Simulation summary

Within DFT (r2SCAN), Li3N in P6/mmm is found to have an E_f of -0.45 eV per atom. Measurements on it find a formation enthalpy of -164.56 kJ/mol, or -0.42639 eV/atom (298 K).
AlB2-type ThNi2 was studied in DFT (r2SCAN), where its ρ_calc equals 10.68 g cm⁻³, its energy relative to competing phases equals 36 meV/atom, its atomisation energy per atom equals 5.45 eV per atom and its density of states at the Fermi level equals 1.08 per eV per atom.
Within DFT (r2SCAN), the (010) face of orthorhombic Cu4S3Br in Pmn2_1 is found to have a workfunction of 5.87 eV.
Within DFT (r2SCAN), the (310) face of cubic LiCa4B3N6 in Im-3m is found to have a surface formation energy of 1.43 J/m².